DFT results

At the r2SCAN meta-GGA level, ordered AlP0.4Sb0.6 (R3m) shows an electron band mass of 0.18 m_e.
At the DFT-LDA level, YNbO4 (P2/c) shows an electron band mass of 1.85 m_e.
According to DFT (PBEsol), Cu2Ga2Te3Se (C2) (remark: doubtful: the gap is so narrow that the bands may be inverted) has an electron band mass of 0.03 m_e.
At the TASK level, InGaAl2Sb2As2 (Cm) shows an electron band mass of 0.10 m_e.
According to DFT (PBEsol), KBa2ReO6 (Fm-3m) has an electron band mass of 0.84 m_e.
At the HISS+SOC level, MgIn2ZnF6 (Fm-3m) shows an electron band mass of 0.42 m_e.
According to DFT (PBEsol), ordered Sr0.5Ca0.5Se3 (P-4) has an electron band mass of 0.42 m_e.
At the HISS+SOC level, Zn4SSe2Te (P-4m2) shows an electron band mass of 0.15 m_e.
According to WC, CsNaCdS2 (P3m1) has an electron band mass of 0.20 m_e.
According to r2SCAN+D3(BJ)-ATM, NbTe2Br2 (P-1) has an electron band mass of 0.89 m_e.
According to HSE06 hybrid DFT, NaIrS2 (R-3m) has an electron band mass of 0.37 m_e.
According to r2SCAN meta-GGA, Bi7SbO12 (P1) has an electron band mass of 0.58 m_e.
At the HSE06 hybrid DFT level, BeZnTe2 (Pmc21) shows an electron band mass of 0.31 m_e.
At the DFT (PBEsol) level, Ga4SnO8 (C2/m) shows an electron band mass of 0.25 m_e.
At the DFT (PBEsol) level, CaSr4Se3S2 (Cm) (remark: doubtful) shows an electron band mass of 0.39 m_e.
According to r2SCAN meta-GGA, BaLa2ZnTe5 (I4/mcm) has an electron band mass of 0.42 m_e.